Computed values

In the lab, V2WO6 (P42/mnm) shows a density of 6.64 g/cm³ (trirutile, powder, X-ray density). Within r2SCAN+rVV10, V2WO6 (P42/mnm) is found to have a density of 6.75 g/cm³, an energy above competing phases of -24 meV/atom and a cohesive energy of 6.52 eV/atom.
When OsGe2 (C2/m) is measured, the density is 11.1 g/cm³ (monoclinic, pycnometric). OsGe2 (C2/m) was studied in r²SCAN, where its density equals 11.83 g/cm³, its energy above competing phases equals -11 meV/atom, its cohesive energy equals 5.35 eV/atom and its states at Fermi level equals 0.09 per eV per atom.
rock salt ScSe (Fm3̄m) was studied in r2SCAN+rVV10, where its density equals 5.11 g/cm³, its cohesive energy equals 5.29 eV/atom and its states at Fermi level equals 0.585 per eV per atom.
Within r²SCAN, orthorhombic SnIrY (Pnma) is found to have a density of 10.43 g/cm³, an energy above competing phases of -73 meV/atom, a cohesive energy of 5.74 eV/atom and a states at Fermi level of 0.47 per eV per atom.
GaSe2 (P21/c) was studied in r2SCAN+rVV10, where its density equals 4.59 g/cm³, its energy above competing phases equals 117 meV/atom and its cohesive energy equals 3.27 eV/atom.
Within r²SCAN, rhombohedral SrZrB₂O₆ (R3̄) is found to have a density of 4.02 g/cm³, an energy above competing phases of -3 meV/atom and a cohesive energy of 6.86 eV/atom.
tetragonal Al₂Ba₃O₅F₂ (I4/mmm) was studied in r²SCAN, where its density equals 5.76 g/cm³, its energy above competing phases equals 101 meV/atom and its cohesive energy equals 5.81 eV/atom.
monoclinic Mo₄BaSb₂O₁₆ (C2/c) was studied in r2SCAN+rVV10, where its density equals 5.08 g/cm³, its energy above competing phases equals 34 meV/atom and its cohesive energy equals 5.49 eV/atom.
Within r2SCAN+U, tetragonal InFe₂₉O₄₀ (I4̄) is found to have a density of 5.18 g/cm³ and an energy above competing phases of 6 meV/atom.
Within r²SCAN, monoclinic TiGeO₄ (P2/c) is found to have a density of 5.27 g/cm³, an energy above competing phases of 30 meV/atom and a cohesive energy of 5.86 eV/atom.
Within r²SCAN, rhombohedral Bi₃PbMg₅Li₃ (R3m) is found to have a density of 5.18 g/cm³, an energy above competing phases of 6 meV/atom and a cohesive energy of 2.36 eV/atom.
monoclinic PdMnO₄ (P2/m) was studied in r2SCAN+U, where its density equals 6.33 g/cm³ and its energy above competing phases equals 29 meV/atom.
Experimentally, Li2O (Fm-3m) has a density of 2.013 g/cm³ (CaF2 type) and a cohesive energy of 4.01 eV per atom (heats of formation). antifluorite Li₂O was studied in r²SCAN, where its density equals 2.08 g/cm³, its energy above competing phases equals -734 meV/atom and its cohesive energy equals 3.98 eV/atom.
corundum-type Nb₂Mg₄O₉ was studied in r²SCAN, where its density equals 4.41 g/cm³, its energy above competing phases equals -15 meV/atom and its cohesive energy equals 6.01 eV/atom.
tetragonal Al₃TaZr₄ (I4/mcm) was studied in r²SCAN, where its density equals 6.53 g/cm³, its energy above competing phases equals 37 meV/atom, its cohesive energy equals 5.60 eV/atom and its states at Fermi level equals 0.60 per eV per atom.
Co2GaAl (Fm-3m) was studied in r²SCAN, where its density equals 7.75 g/cm³, its energy above competing phases equals 2 meV/atom, its cohesive energy equals 4.32 eV/atom and its states at Fermi level equals 0.21 per eV per atom.